First-principles data

Task: estimate the harmonic transition-state theory on optB88-vdW//rev-vdW-DF2 result for the elementary step *N2H4 → 2 *NH2 on Rh(111) in the presence of 9.9 preadsorbed CO species per nm² (1.01 nm² cell) (remark: the same calculation in rev-vdW-DF2 missed its lab check on clean surfaces' barriers).
Answer: log10(k_f/s⁻¹) at 200 °C 3.2, log10(k_f/s⁻¹) at 300 °C 5.1, log10(k_f/s⁻¹) at 400 °C 6.4 and base-10 logarithm of the per-site reverse rate constant in s⁻¹ at 300 °C and unit coverages 1.5

Q: What does PBEsol on HSE06 geometries give for Mn on Si's site in zinc-blende SiGe in F-43m (an ordered alloy, charge +1, spin 1, about Td symmetry, nucleus: Si with 4 Ge at 2.39 to 2.41 Å, 3.94 Å from the atom with the most spin, mean of 12 alike) (remark: may be spin-contaminated)?
A: The Voronoi spin population of the atom is -0.012 electrons.

Q: What does r2SCAN give for N vacancy near the amorphous Al2O3/amorphous Si3N4 interface (1.2 Å into the amorphous Si3N4 from interface 2, at a site bonded to 3 Si) (remark: one site in one model; the defect moves or rebonds away from this site; the same calculation in HSE06 missed its lab check)?
A: The disproportionation energy U_eff for 2 D^q → D^(q+1) + D^(q−1), q = 0 is -0.21 eV.

Task: estimate the rev-vdW-DF2 with HSE06 band edges result for sodium at an interstitial site (Na_i) in galena (PbS) in Fm-3m (with the pure elements as reservoirs) (remark: a lower state may be missing; not checked against measurements).
Answer: ΔH_f (E_F = E_VBM + E_g/2) 0.16 eV and stable charge state q at midgap E_F 1 e

Q: What does r2SCAN give for a Zn atom (bonded to 4 O; 3.36 Å from the defect) at interstitial H (charge -1; as a hydroxyl; nearest metals Zn at 2.3 Å, Ga at 2.5 Å, Ga at 3.1 Å, Zn at 3.4 Å and Ga at 3.4 Å) in amorphous gallium-zinc oxide (2:1 Ga:Zn) (remark: not checked against measurements; a learned potential made the glass; metals trap two of the electrons; without the cell's charged background, about 0.2 eV higher per unit of positive charge; with the core hole its sign may differ)?
A: The Zn 1s binding energy shift in the initial-state approximation, relative to the Zn mean in the pristine film is 0.20 eV and the initial-state chemical shift of the Zn 1s XPS binding energy from the same atom's defect-free value is 0.16 eV.

Task: estimate the r2SCAN result for a Zn atom (bonded to 4 O; 3.85 Å from the defect) at interstitial H (charge +1; as a hydroxyl; nearest metals Zn at 2.4 Å, Zn at 2.4 Å, Zn at 2.5 Å, In at 2.7 Å and Zn at 2.7 Å) in amorphous indium-zinc oxide (1:5 In:Zn) (remark: such values missed their lab check; a learned potential made the glass).
Answer: C_Q(⁶⁷Zn) -9.3 MHz and EFG tensor asymmetry 0.84

Task: estimate the PBEsol result for the band of the O-H stretch of weakly hydrogen-bonded OH bonded to two Zn (one mode per cell) at the reacting site after the step O-H* + SiH3(NiPr2) → O-SiH3* + HNiPr2 on amorphous InGaZnO4 with 6.9 OH/nm² (1.2 nm² cell) (remark: not checked against measurements; one small patch, and a learned potential made the glass; the product may have lower forms).
Answer: I_IR per cell (E ⊥ surface) 17 km/mol

Task: estimate the r2SCAN result for a (10-10)-oriented HfB2 surface in P6/mmm (AlB2-type structure, 16.3 Å slab, relaxed in the 1×1 cell, cut between atomic planes 0.91 Å apart, with Hf outermost on one side and B on the other, on the side cut with Hf outermost, for the outermost Hf atom) (remark: r2SCAN probably overstates the clean faces' magnetism).
Answer: outward relaxation relative to the bulk-terminated position -0.07 angstrom, in-plane displacement from the bulk position 0.00 angstrom, q_Bader 1.31 e and minimum Hf-B distance 2.45 angstrom

Q: What does rev-vdW-DF2 give for Al(CH3) on Al/Rh-terminated RhAl(110) in the presence of preadsorbed carbon (8.9 × 10¹⁴ atoms/cm²) (1.01 nm² cell) (remark: the surface itself rearranges; the layer rearranges into a lower form than its reference; may include a further rebuilding of the surface; the layer is metastable)?
A: The shortest aluminum-aluminum bond from adsorbate to surface is 2.69 angstrom, the closest Al(ads)–Rh(surf) contact is 2.76 angstrom, the Al–C bond length in the adsorbate is 1.96 angstrom and the C–H bond length in the adsorbate is 1.10 angstrom.

Q: What does HISS give for a regular Si-O bond near the Si4O5N2/Si(001) interface (1.4 Å into the amorphous Si4O5N2 from interface 1, total charge 0, reaction: among the atoms of Si-O + H2, a step that breaks H-H and forms Si-H and O-H) (remark: one path at one site in one model; the products have a lower arrangement; not checked against measurements)?
A: The energy change of the reaction (products minus reactants) is 1.53 eV.

Q: What does RPBE on r2SCAN geometries give for Be impurity in ZrSi2 in Cmcm (rich limits set by the pure elements or spontaneous vacancies, ignoring other compounds) (remark: the same calculation in r2SCAN missed its lab check)?
A: The equilibrium E_a for Si-vacancy-assisted diffusion from the ground-state site, Zr-rich is 1.46 eV and the Si-rich equilibrium activation enthalpy of diffusion via V_Si, with its most stable site as the zero of energy is 2.29 eV.

Task: estimate the transition-state theory on r2SCAN+rVV10 result for the reaction Si-O + NH3 → Si-NH2 + H-O of one molecule with one Si-O bond in amorphous CaMgSi2O6 network (at one 1.7 Å bond picked for a low transition state, with the attacked Si bonded to 5 O, and the leaving O to 2 Si at an angle of 126° to the bond) (remark: not checked against measurements; a learned potential made the glass; other bonds change too; may be several orders of magnitude too high; the search is unsure in glasses with a metal; rough, as the saddle's unstable mode wasn't resolved; no tunnelling or back reaction).
Answer: common logarithm of the rate per bond in s⁻¹ at sorption equilibrium with 1 bar of gas at 25 °C -15.1